Computed values

## ScPtZn2 in Pmmn
r²SCAN results
Sc-3d N(EF) per eV per Sc atom: 0.80
Pt-5d N(EF) per eV per Pt atom: 0.16
Zn-3d N(EF) per eV per Zn atom: 0.009

## copper aluminum silicide Cu14AlSi in No. 38
r²SCAN results
Cu-3d N(EF) per eV per Cu atom: 0.10
Al-3p N(EF) per eV per Al atom: 0.33
Si-3p N(EF) per eV per Si atom: 0.37

## Mg6AgZn in I4/mmm
r²SCAN results
Ag-4d N(EF) per eV per Ag atom: 0.025
Zn-3d N(EF) per eV per Zn atom: 0.004

## Y-Pt-In-Al compound Y2Pt3InAl4 in No. 115
r²SCAN results
Y-4d N(EF) per eV per Y atom: 0.87
Pt-5d N(EF) per eV per Pt atom: 0.25
In-5s N(EF) per eV per In atom: 0.023
In-5p N(EF) per eV per In atom: 0.26
Al-3p N(EF) per eV per Al atom: 0.44

## La-Co-Pt compound La8CoPt2 in No. 12
r²SCAN results
La-5d N(EF) per eV per La atom: 0.88
La-4f N(EF) per eV per La atom: 0.091
Co-3d N(EF) per eV per Co atom: 0.22
Pt-5d N(EF) per eV per Pt atom: 0.10

## Sr-Rh-Pd-Bi compound Sr2Rh3PdBi4 in No. 115
r²SCAN+rVV10 results
Sr-4d N(EF) per eV per Sr atom: 0.40
Rh-4d N(EF) per eV per Rh atom: 0.75
Pd-4d N(EF) per eV per Pd atom: 0.30
Bi-6s N(EF) per eV per Bi atom: 0.053
Bi-6p N(EF) per eV per Bi atom: 0.47

## Sr-Ni-Rh-In compound Sr2NiRhIn4 in No. 38
r²SCAN results
Sr-4d N(EF) per eV per Sr atom: 0.33
Ni-3d N(EF) per eV per Ni atom: 0.44
Rh-4d N(EF) per eV per Rh atom: 0.53
In-5s N(EF) per eV per In atom: 0.049
In-5p N(EF) per eV per In atom: 0.42

## Na-La-Pd-In compound NaLaPd2In4 in No. 38
r²SCAN results
La-5d N(EF) per eV per La atom: 0.57
La-4f N(EF) per eV per La atom: 0.077
Pd-4d N(EF) per eV per Pd atom: 0.14
In-5s N(EF) per eV per In atom: 0.072
In-5p N(EF) per eV per In atom: 0.36

## Sr-Pt-Zn-Ga compound SrPt2ZnGa2 in No. 164
r²SCAN results
Sr-4d N(EF) per eV per Sr atom: 0.31
Pt-5d N(EF) per eV per Pt atom: 0.26
Zn-3d N(EF) per eV per Zn atom: 0.011
Ga-4s N(EF) per eV per Ga atom: 0.067
Ga-4p N(EF) per eV per Ga atom: 0.51

## V-Mo-Rh compound V2MoRh in No. 63
r²SCAN results
V-3d N(EF) per eV per V atom: 1.12
Mo-4d N(EF) per eV per Mo atom: 0.23
Rh-4d N(EF) per eV per Rh atom: 0.54

## molybdenum manganese platinum nitride MoMn2PtN in No. 123
r²SCAN results
Mo-4d N(EF) per eV per Mo atom: 1.61
Mn-3d N(EF) per eV per Mn atom: 0.46
Pt-5d N(EF) per eV per Pt atom: 0.54
N-2p N(EF) per eV per N atom: 0.11

## NiInGe in F-43m
r²SCAN results
Ni-3d N(EF) per eV per Ni atom: 0.31
In-5s N(EF) per eV per In atom: 0.046
In-5p N(EF) per eV per In atom: 0.19
Ge-4s N(EF) per eV per Ge atom: 0.066
Ge-4p N(EF) per eV per Ge atom: 0.36

## scandium indium oxide Sc3InO in No. 63
r²SCAN results
Sc-3d N(EF) per eV per Sc atom: 0.89
In-5s N(EF) per eV per In atom: 0.017
In-5p N(EF) per eV per In atom: 0.17
O-2p N(EF) per eV per O atom: 0.021

## Au5Ga2Sn2 in C2/m
r²SCAN results
Au-5d N(EF) per eV per Au atom: 0.095
Ga-4s N(EF) per eV per Ga atom: 0.12
Ga-4p N(EF) per eV per Ga atom: 0.45
Sn-5s N(EF) per eV per Sn atom: 0.081
Sn-5p N(EF) per eV per Sn atom: 0.57

## Zr-Ag-In compound Zr5AgIn3 in No. 193
r²SCAN results
Zr-4d N(EF) per eV per Zr atom: 1.42
Ag-4d N(EF) per eV per Ag atom: 0.066
In-5s N(EF) per eV per In atom: 0.012
In-5p N(EF) per eV per In atom: 0.26

## yttrium palladium aluminum germanide Y2Pd3AlGe4 in No. 115
r²SCAN results
Y-4d N(EF) per eV per Y atom: 0.28
Pd-4d N(EF) per eV per Pd atom: 0.14
Al-3p N(EF) per eV per Al atom: 0.086
Ge-4s N(EF) per eV per Ge atom: 0.031
Ge-4p N(EF) per eV per Ge atom: 0.19

## Pd8Se in I4/mmm
r²SCAN results
Pd-4d N(EF) per eV per Pd atom: 1.32
Se-4p N(EF) per eV per Se atom: 0.65

## Cu-Au-Al compound Cu3Au2Al2 in No. 12
r²SCAN results
Cu-3d N(EF) per eV per Cu atom: 0.099
Au-5d N(EF) per eV per Au atom: 0.083
Al-3p N(EF) per eV per Al atom: 0.34

## Ba-Au-Bi compound Ba3AuBi3 in No. 44
r²SCAN+rVV10 results
Ba-5d N(EF) per eV per Ba atom: 0.14
Au-5d N(EF) per eV per Au atom: 0.011
Bi-6s N(EF) per eV per Bi atom: 0.010
Bi-6p N(EF) per eV per Bi atom: 0.090

## Ti-Cu-Ga compound Ti2CuGa2 in No. 127
r²SCAN results
Ti-3d N(EF) per eV per Ti atom: 0.80
Cu-3d N(EF) per eV per Cu atom: 0.10
Ga-4s N(EF) per eV per Ga atom: 0.011
Ga-4p N(EF) per eV per Ga atom: 0.15

## yttrium zirconium nitride YZr5N6 in No. 12
r²SCAN results
Y-4d N(EF) per eV per Y atom: 0.25
Zr-4d N(EF) per eV per Zr atom: 0.54
N-2p N(EF) per eV per N atom: 0.10

## calcium titanium iridium silicide CaTiIr2Si in No. 119
r²SCAN results
Ca-3d N(EF) per eV per Ca atom: 0.50
Ti-3d N(EF) per eV per Ti atom: 0.84
Ir-5d N(EF) per eV per Ir atom: 0.35
Si-3p N(EF) per eV per Si atom: 0.52

## nickel iridium arsenide NiIrAs6 in No. 12
r²SCAN results
Ni-3d N(EF) per eV per Ni atom: 0.85
Ir-5d N(EF) per eV per Ir atom: 0.33
As-4s N(EF) per eV per As atom: 0.067
As-4p N(EF) per eV per As atom: 0.23

## Pt-Cu-Au compound Pt2CuAu8 in No. 12
r²SCAN results
Pt-5d N(EF) per eV per Pt atom: 0.50
Cu-3d N(EF) per eV per Cu atom: 0.090
Au-5d N(EF) per eV per Au atom: 0.096

## Ti-Pd-Cu compound Ti3Pd4Cu2 in No. 15
r²SCAN results
Ti-3d N(EF) per eV per Ti atom: 1.05
Pd-4d N(EF) per eV per Pd atom: 0.14
Cu-3d N(EF) per eV per Cu atom: 0.087

## orthorhombic palladium diselenide
r²SCAN+rVV10 results
Pd-4d N(EF) per eV per Pd atom: 0.045
Se-4p N(EF) per eV per Se atom: 0.034

## δ-titanium hydride
r²SCAN results
Ti-3d N(EF) per eV per Ti atom: 1.47
H-1s N(EF) per eV per H atom: 0.001

## Hf-Cu-Zn compound HfCu4Zn8 in No. 139
r²SCAN results
Hf-5d N(EF) per eV per Hf atom: 1.32
Cu-3d N(EF) per eV per Cu atom: 0.10
Zn-3d N(EF) per eV per Zn atom: 0.009

## Ba6PSe2Cl3 in C2/m
r²SCAN+rVV10 results
Ba-5d N(EF) per eV per Ba atom: 0.62
P-3p N(EF) per eV per P atom: 0.043
Se-4p N(EF) per eV per Se atom: 0.029
Cl-3p N(EF) per eV per Cl atom: 0.024

## Co-Ni-Ir compound Co5NiIr6 in No. 71
r²SCAN results
Co-3d N(EF) per eV per Co atom: 0.63
Ni-3d N(EF) per eV per Ni atom: 0.61
Ir-5d N(EF) per eV per Ir atom: 0.78

## chromium phosphide in No. 187
r²SCAN results
Cr-3d N(EF) per eV per Cr atom: 0.83
P-3p N(EF) per eV per P atom: 0.078

## Sr-Ru-Ir-In compound Sr2RuIrIn4 in No. 38
r²SCAN results
Sr-4d N(EF) per eV per Sr atom: 0.31
Ru-4d N(EF) per eV per Ru atom: 1.17
Ir-5d N(EF) per eV per Ir atom: 0.51
In-5s N(EF) per eV per In atom: 0.051
In-5p N(EF) per eV per In atom: 0.42